First-principles data

We ran PBE on Pb₃HgS₂Te₂ (#123) and found that its formation enthalpy is -0.3 eV atom⁻¹.
We ran PBE on CsLiCoF4 (P4/mmm) (at 1.5 GPa) and found that its magnetic moment per atom is 0.0 μ_B/atom.